DFT results

Crystal & Symmetry & System & Functional & Result \\
\hline
MgZr2In & No. 123 & Pb-on-Mg substitution (PbMg), 1 in 8 & HSE06 & DOS near EF (about ±0.4 eV) 0.644 states/eV per atom \\
CoPt2Ni & No. 25 & neutral Pt-on-Ni antisite (PtNi), 32-atom cell, from the pure elements & GGA-PBEsol & formation energy 0.10 eV \\